{"compound": "GaLi3SiO5", "space_group": "Pna21", "method": "DD-RSH-CAM with spin-orbit coupling", "theoretical Eg^dir − Eg (DD-RSH-CAM) [eV]": 0.15}
{"compound": "Mg6N3I2Br", "space_group": "P-3m1", "method": "DD-RSH-CAM with spin-orbit coupling", "theoretical Eg^dir − Eg (DD-RSH-CAM) [eV]": 0.00}
{"compound": "Rb2SiAs2", "space_group": "Ibam", "method": "DD-RSH-CAM with spin-orbit coupling", "theoretical Eg^dir − Eg (DD-RSH-CAM) [eV]": 0.42}
{"compound": "Lu2Zr2O7", "space_group": "C2/m", "method": "DD-RSH-CAM with spin-orbit coupling", "theoretical Eg^dir − Eg (DD-RSH-CAM) [eV]": 0.07}
{"compound": "Nb6Cd3O11", "space_group": "P-3m1", "method": "DD-RSH-CAM with spin-orbit coupling", "theoretical Eg^dir − Eg (DD-RSH-CAM) [eV]": 0.23}
{"compound": "ZrNa2Se3", "space_group": "C2/m", "method": "DD-RSH-CAM with spin-orbit coupling", "theoretical Eg^dir − Eg (DD-RSH-CAM) [eV]": 0.26}
{"compound": "Al2Ge4O12", "space_group": "P-1", "method": "DD-RSH-CAM with spin-orbit coupling", "theoretical Eg^dir − Eg (DD-RSH-CAM) [eV]": 0.00}
{"compound": "Ca3Ga3TaSi2O14", "space_group": "P321", "method": "DD-RSH-CAM with spin-orbit coupling", "theoretical Eg^dir − Eg (DD-RSH-CAM) [eV]": 0.12}
{"compound": "zirconium titanate", "space_group": "P21212", "method": "DD-RSH-CAM with spin-orbit coupling", "theoretical Eg^dir − Eg (DD-RSH-CAM) [eV]": 0.00}
{"compound": "TaCu2KSe4", "space_group": "Ama2", "method": "DD-RSH-CAM with spin-orbit coupling", "theoretical Eg^dir − Eg (DD-RSH-CAM) [eV]": 0.05}
{"compound": "Zn2GeSiN4", "space_group": "Pmn21", "method": "DD-RSH-CAM with spin-orbit coupling", "theoretical Eg^dir − Eg (DD-RSH-CAM) [eV]": 0.03}
{"compound": "tetragonal strontium hafnate", "method": "DD-RSH-CAM with spin-orbit coupling", "theoretical Eg^dir − Eg (DD-RSH-CAM) [eV]": 0.06}
{"compound": "CdAg2SiTeSe3", "space_group": "Cm", "method": "DD-RSH-CAM with spin-orbit coupling", "theoretical Eg^dir − Eg (DD-RSH-CAM) [eV]": 0.02}
{"compound": "Al2Cu2SeS3", "space_group": "C2", "method": "DD-RSH-CAM with spin-orbit coupling", "theoretical Eg^dir − Eg (DD-RSH-CAM) [eV]": 0.00}
{"compound": "Cd2TeSe", "space_group": "P-4m2", "method": "DD-RSH-CAM with spin-orbit coupling", "theoretical Eg^dir − Eg (DD-RSH-CAM) [eV]": 0.00}
{"compound": "InRb2Te2", "space_group": "P21/c", "method": "DD-RSH-CAM with spin-orbit coupling", "theoretical Eg^dir − Eg (DD-RSH-CAM) [eV]": 0.06}
{"compound": "Sn2CdMgP4", "space_group": "I-4", "method": "DD-RSH-CAM with spin-orbit coupling", "theoretical Eg^dir − Eg (DD-RSH-CAM) [eV]": 0.00}
{"compound": "LaSbS3", "space_group": "P21/c", "method": "DD-RSH-CAM with spin-orbit coupling", "theoretical Eg^dir − Eg (DD-RSH-CAM) [eV]": 0.25}
{"compound": "Be2ZnTe3", "space_group": "Cc", "method": "DD-RSH-CAM with spin-orbit coupling", "theoretical Eg^dir − Eg (DD-RSH-CAM) [eV]": 0.61}
{"compound": "thorium silicate", "space_group": "P21/c", "method": "DD-RSH-CAM with spin-orbit coupling", "theoretical Eg^dir − Eg (DD-RSH-CAM) [eV]": 0.17}
{"compound": "Zn2SiTe4", "space_group": "I-42m", "method": "DD-RSH-CAM with spin-orbit coupling", "theoretical Eg^dir − Eg (DD-RSH-CAM) [eV]": 0.57}
{"compound": "SnKO2", "space_group": "P-1", "method": "DD-RSH-CAM with spin-orbit coupling", "theoretical Eg^dir − Eg (DD-RSH-CAM) [eV]": 0.10}
{"compound": "aluminum tetraoxycarbide", "space_group": "Cmc21", "method": "DD-RSH-CAM", "theoretical Eg^dir − Eg (DD-RSH-CAM) [eV]": 0.12}
{"compound": "Ca2Zr3O8", "space_group": "C2/m", "method": "DD-RSH-CAM with spin-orbit coupling", "theoretical Eg^dir − Eg (DD-RSH-CAM) [eV]": 0.11}